Simulation summary

LDA predicts that hcp Cd has a density of states N(E) averaged over approximately E_F ± 0.2 eV of 0.203 states/eV per atom and a ⟨v_F⟩ of 14.85 10⁵ m/s.